First-principles data

GaKGeS4 [I-4] by MACE-MPA-0 (machine-learned potential) → G_Hill 13.54 GPa, Young's modulus E in the Hill approximation 33.90 GPa, elastic stiffness constant C11 46.88 GPa, elastic stiffness constant C12 11.13 GPa, elastic stiffness constant C13 14.72 GPa, elastic stiffness constant C33 32.18 GPa
Ti-Nb-Al compound TiNbAl6 [P4/mmm] by SevenNet-0 (machine-learned potential) → G_Hill 27.36 GPa, Young's modulus E in the Hill approximation 75.89 GPa, elastic stiffness constant C11 158.1 GPa, elastic stiffness constant C12 140.5 GPa, elastic stiffness constant C13 65.48 GPa, elastic stiffness constant C33 160.1 GPa
LaAgAs (lanthanum silver arsenide) [P63/mmc] by PET-MAD-S 1.6 (machine-learned potential) → G_Hill 26.94 GPa, Young's modulus E in the Hill approximation 71.50 GPa, elastic stiffness constant C11 115.2 GPa, elastic stiffness constant C12 64.72 GPa, elastic stiffness constant C13 49.96 GPa, elastic stiffness constant C33 78.89 GPa
InGeO3 [P-31m] by PBE0-1/3 → G_Hill 52.10 GPa, Young's modulus E in the Hill approximation 137.2 GPa, elastic stiffness constant C11 240.2 GPa, elastic stiffness constant C12 96.97 GPa, elastic stiffness constant C13 77.13 GPa, elastic stiffness constant C33 165.7 GPa